Pd3Te4 (space group I41/amd), Pt substituting for Pd (4-fold site), 1 in 12 by r2SCAN meta-GGA => lattice parameter a 7.946 angstrom, unit cell dimension c 11.26 angstrom, mean dopant-site bond length (CN = 4) 2.599 angstrom, ΔV_atom/V_atom -0.102 %
Ti5Se4 (space group I4/m), Sc_Ti center (7-fold site), 1 in 15 by r2SCAN meta-GGA => lattice parameter a 9.734 angstrom, unit cell dimension c 3.524 angstrom, mean dopant-site bond length (CN = 7) 2.735 angstrom, ΔV_atom/V_atom 1.891 %